DFT results

rock salt BaS, r2SCAN+rVV10 optimized structure | r2SCAN with spin-orbit coupling, by independent particles and with the shift to HSE06's gap | electronic permittivity: 4.38 [expt.: electronic permittivity 4.5 (rock-salt)]
hexagonal La2O3 [#164] | r²SCAN | formation energy: -3.7 eV per atom [expt.: formation enthalpy -428.7 kcal/mol (hexagonal, 298.15 K)]